| compound | system | theory | remark | result |
|---|---|---|---|---|
| interstitial H in amorphous In-Ga-Zn oxide (In:Ga:Zn = 1:3:2) | mean over samples | r2SCAN | a learned potential made the glass; not checked against measurements; the RPA puts such levels lower in energy | (+1/-1) transition level below the conduction band minimum (most stable site for each charge state, hydride only for charge -1) -0.80 eV |
| N on O's site in amorphous In-Ga-Zn oxide (In:Ga:Zn = 5:1:6) | at an O site originally bonded to Zn at 1.90 Å, Zn at 1.93 Å, In at 2.09 Å | HSE06 (relaxed in HSE06) | a learned potential made the glass; not checked against measurements, and a related check on crystals missed; the RPA puts such levels lower in energy; one site in one model | E_c − ε(+1/-1) 0.69 eV |
| an interstitial O2 molecule in amorphous In-Ga-Zn oxide (In:Ga:Zn = 4:2:3) | mean over sites beside voids | r2SCAN | a learned potential made the glass; not checked against measurements, and a related check on crystals missed | E_c − ε(-1/-2) 0.13 eV; E_c − ε(0/-2) 0.34 eV; E_c − ε(0/-1) 0.53 eV |
| Cl occupying the oxygen site in amorphous 3:2:1 In-Ga-Zn oxide | at an O site originally bonded to Ga at 1.82 Å, Zn at 1.88 Å, In at 2.14 Å | HSE06 | a learned potential made the glass; not checked against measurements; one site in one model | E_c − ε(+1/-1) -0.99 eV |
| O interstitial in amorphous In-Ga-Zn-O (In:Ga:Zn = 1:1:4) | at a site where it rests at charge 0 as a peroxide ion, with O bonded to Zn at 2.00 Å, In at 2.23 Å, and O bonded to Zn at 1.97 Å, Zn at 1.98 Å | HISS | a learned potential made the glass; not checked against measurements, and a related check on crystals missed; a single hole may be bound too weakly; one site in one model; includes a lasting rearrangement of the glass; a lower form of another sort isn't counted | E_c − ε(0/-1) 1.23 eV; E_c − ε(-1/-2) 1.78 eV; ε(0/-1) − E_v 2.07 eV; ε(-1/-2) − E_v 1.52 eV |
| interstitial O in a-InGaZnO4 cooled at a rate of 3 K ps⁻¹ | mean over sites | HSE06 (relaxed in HSE06) | a learned potential made the glass; not checked against measurements, and a related check on crystals missed; the RPA puts such levels lower in energy | E_c − ε(0/-2) 0.97 eV |
| interstitial H in non-crystalline In-Ga oxide of metal ratio In:Ga = 3:1 | 180-atom sample no. 5 | HISS | a learned potential made the glass; not checked against measurements | (+1/-1) transition level below the conduction band minimum (most stable site for each charge state, hydride only for charge -1) -0.84 eV; energy separation E_C − E_T for the +1/-1 transition between the lowest-energy sites of the two charge states -0.50 eV |
| substitutional nitrogen impurity (N_O) in an amorphous oxide of In and Ga in the atomic ratio 2:1 | at an O site originally bonded to In at 2.08 Å, In at 2.14 Å, In at 2.15 Å, In at 2.40 Å | DD-PBE0 | a learned potential made the glass; not checked against measurements, and a related check on crystals missed; one site in one model | E_c − ε(+1/-1) 1.24 eV; ε(+1/-1) − E_v 2.07 eV |